First-principles data

AsCl5 (space group P4/nmm), (201) surface by r²SCAN+rVV10 (remark: perhaps lowered by a distortion) => surface energy 0.13 J/m2